Formula  Space group  Theory  Remark  Result
HfZrTiO6  P3m1  MACE-MPA-0 (machine-learned potential)  without LO-TO splitting  highest Γ-point phonon frequency 632 cm⁻¹
PbSi<sub>3</sub>C<sub>3</sub>Sn  P3m1  PET-OMAD-S (machine-learned potential)  -  formation energy 0.41 eV atom⁻¹